First-principles data

According to DFT-PBEsol, Cd3Mg2Se5 in Imm2 has a volumetric mass density of 4.736 g/cm^3, an average nearest-neighbor distance ⟨d_NN⟩ of 2.596 Å, a unit cell dimension a of 4.269 Å, a length of lattice vector b of 21.27 Å, a unit-cell parameter c of 6.027 Å and a ⟨d⟩ from the Mg site to its 4 NNs of 2.574 Å.
At the DFT-PBEsol level, Co21NiPt2 in Immm (at 1.5 GPa) shows a magnetic moment per atom of 1.48 μ_B/atom.
At the r2SCAN+rVV10 level, Sn5S7 in P-3m1 (+0.8% biaxial strain in the (0001) plane) shows a unit cell dimension a of 3.902 Å, a unit-cell parameter c of 21.27 Å, a volumetric mass density of 4.843 g/cm^3, an average nearest-neighbor distance ⟨d_NN⟩ of 2.670 Å, a shortest Sn–neighbor distance in the first coordination shell of 2.615 Å and a d_max from Sn to its first coordination shell of 2.940 Å.
At the DFT-PBEsol level, IrIn2 in Fddd shows a density of states within about 0.4 eV of the Fermi energy of 0.534 states/eV per atom.
According to DFT-PBEsol, LuScNb2Si2 in Ima2 has a polycrystalline transverse sound velocity of 2.972 km s⁻¹ and a Θ_D (elastic) of 372.5 K.
According to DFT-PBEsol, Ni3Au4 in I4/mmm has a density of states within about 0.2 eV of the Fermi energy of 0.960 states/eV per atom, a DOS spin polarization near E_F of -40.52 % and a highest spin moment of any atom of 0.486 μB.
According to WC, Ba3NiO4 in R-3c has a magnetic moment per atom of 0.25 μ_B/atom.
According to DFT (LDA), TaW7 in P4/mmm has a density of states within about 0.2 eV of the Fermi energy of 0.368 states/eV per atom.
According to DFT-HSE06, CsBrF6 (caesium hexafluorobromate) in R-3m (+3% uniaxial strain along [0001], other dimensions held) has a calculated bandgap energy of 5.27 eV.
According to DFT-HSE06, CaCoIn in Pnma (at 1.5 GPa) has a density of states within about 0.4 eV of the Fermi energy of 0.589 states/eV per atom.
At the CHGNet 0.3.0 (machine-learned potential) level, RbCrSe2O8 in P-3 (remark: without LO-TO splitting) shows a highest-frequency Γ mode without LO–TO splitting of 848 cm^-1.
According to DFT-PBEsol, CoNi4Cu3 in Cmmm (on the lattice of CoNi4Ag3) has a density of states within about 0.2 eV of the Fermi energy of 1.269 states/eV per atom, a DOS spin polarization near E_F of -71.88 % and a highest spin moment of any atom of 1.949 μB.